Computed values

N-type conduction in ordered ZnSnSb$_{1.5}$P$_{0.5}$ in C2, no. 5 was studied in r2SCAN + SOC (remark: The undoped crystal's own electrons and holes change the coefficient by 10 μV/K or more up to 10¹⁹ per cm³ at 600 K and up to 10¹⁹ at 900 K, and the second set's often at heavier doping and lower temperature too. Those values hang on the gap, and on giving electrons and holes the same relaxation time. r2SCAN usually makes a gap too narrow. HSE06 gives these bands a gap of 0.55 eV), where its maximum power factor divided by relaxation time at 300 K with a Seebeck coefficient magnitude of at least 100 μV/K equals 4.4 ×10¹⁰ W/(m K² s) and its maximum power factor divided by relaxation time at 600 K with a Seebeck coefficient magnitude of at least 100 μV/K equals 23 ×10¹⁰ W/(m K² s).